Calculated properties

C$_{8}$H$_{20}$N$_{22}$O$_{6}$ [P$\bar{1}$, triclinic] | r2SCAN+rVV10 | energy offset between the first and second valence bands 0.28 eV
O$_{3}$RbReS [P2$_{1}$/c, monoclinic] | DFT-r2SCAN | energy offset between the first and second valence bands 0.00 eV
Na2SnH2F8 [C2/m] | DFT-r2SCAN | energy offset between the first and second valence bands 0.17 eV
N$_{2}$Na$_{2}$Si [Pbcn, orthorhombic] | DFT-r2SCAN | energy offset between the first and second valence bands 0.00 eV
C$_{14}$H$_{14}$ClNO$_{4}$ [P$\bar{1}$, triclinic] | r2SCAN+rVV10 | energy offset between the first and second valence bands 0.09 eV
C$_{11}$H$_{10}$N$_{4}$O [Aea2, orthorhombic] | r2SCAN+rVV10 | energy offset between the first and second valence bands 0.00 eV
BaH$_{9}$Mn [P6$_{3}$/mmc, hexagonal] | DFT-r2SCAN | energy offset between the first and second valence bands 0.00 eV
Lu$_{6}$O$_{12}$W [R$\bar{3}$, rhombohedral] | DFT-r2SCAN | energy offset between the first and second valence bands 0.00 eV
ClHMgS [P6$_{3}$mc, hexagonal] | r2SCAN+rVV10 | energy offset between the first and second valence bands 0.00 eV
GeHfNa$_{2}$Se$_{4}$ [P2/m, monoclinic] | DFT-r2SCAN | energy offset between the first and second valence bands 0.94 eV
S$_{5}$Sr$_{2}$Te$_{2}$ [P$\bar{1}$, triclinic] | r2SCAN+rVV10 | energy offset between the first and second valence bands 0.84 eV
KB3SeO7 [P21/c] | DFT-r2SCAN | energy offset between the first and second valence bands 0.00 eV